First-principles data

Formula  Case  Method  Remark  Activation barrier from the separately adsorbed reactants [eV]
the reaction AlH3F* + RuF4* → RuHF4* + AlH2F* on Al/Ru-terminated RuAl(110)  -  rev-vdW-DF2  this method missed its lab check; the path may rise further; only an estimate, as no saddle converged; further bonds break past the saddle  0.32
reaction Ni(tmeda)Cl2* + Si* → Ni(tmeda)Cl* + SiCl* on Ni/Si-terminated NiSi(111) precovered with 2.6 Si per nm²  1.54 nm² cell, tmeda: tetramethylethylenediamine  RPBE//rev-vdW-DF2  an adsorbed state may be short-lived; further bonds break past the saddle  0.59
the reaction N2H4* + F* → NH2NH* + HF* on Pt(111)  -  optB88-vdW//rev-vdW-DF2  the same calculation in rev-vdW-DF2 missed its lab check; a lower minimum lies just before the saddle; the top lies below the separated reactants or products  -0.44
reaction Zr(CH3)F3(a) + H(a) → ZrF3(a) + CH4(a) on Al-terminated (110) D0₂₃-ZrAl3  -  RPBE//rev-vdW-DF2  the saddle is only one stage's, and another may be higher; DFT didn't follow the whole path  0.72
reaction MoH2Cp2* + O* → MoH2(Cp)* + cyclo[CH(O)CHCHCHCH]* on Mo(110)  -  optB88-vdW//rev-vdW-DF2  the same calculation in rev-vdW-DF2 missed its lab check; an adsorbate's ring lies on the surface, and has nearly left its metal  2.54
reaction Rh(EtCp)(chd)* + H* → Rh(chd)* + EtCpH* on Rh(111) precovered with 10.2 H per nm²  1.57 nm² cell, EtCpH: 1-ethylcyclopentadiene, chd: 1,3-cyclohexadiene  RPBE//rev-vdW-DF2  the path may rise further; only an estimate, as no saddle converged  1.18
reaction of adsorbed RuOF4 with adsorbed Si to give adsorbed RuOF3 and adsorbed SiF on Ru(0001) pre-covered with 11.8 Si atoms per nm²  supercell area of 1.02 nm²  optB88-vdW//rev-vdW-DF2  the same calculation in rev-vdW-DF2 missed its lab check on clean surfaces' barriers; the surface itself rearranges; an adsorbed state may be short-lived; it may split as it lands; the layer has a lower arrangement that the search missed; the barrier may be too high, as the path starts above the reactants' lowest state; the layer rearranges into a higher form than its reference, and a lower one may exist; only an estimate, as no saddle converged  1.58
the reaction CHC(O)O* + O* → CC(O)O* + OH* on Ir(100)  -  RPBE//rev-vdW-DF2  -  0.81
reaction CuCl* + H* → Cu* + HCl* on Al/Cu-terminated θ-CuAl2(101)  -  rev-vdW-DF2  this method missed its lab check; the saddle is only one stage's, and another may be higher; DFT didn't follow the whole path  1.56
Hf(NH2)F4* + H* → Hf(NH2)F3* + HF* step on the (100) surface of HfN with mixed Hf/N termination  -  rev-vdW-DF2  this method missed its lab check; a much lower path may exist; the path's real top is probably higher; probably too high; only an estimate, as no saddle converged; a reactant or product has no intact minimum  4.14
the reaction Ti(N(CH3)2)2Cl2* + H* → Ti(N(CH3)2)Cl2* + HN(CH3)2* on Si-terminated C49-TiSi2(021) (axes a < c < b)  -  r2SCAN+rVV10//rev-vdW-DF2  the same calculation in rev-vdW-DF2 missed its lab check  1.97
reaction Co(CH2CHCH2)* + H* → Co* + CH3CHCH2* on Co/Si-terminated CoSi2(110)  -  rev-vdW-DF2  this method missed its lab check; the saddle is only one stage's, and another may be higher; DFT didn't follow the whole path  0.56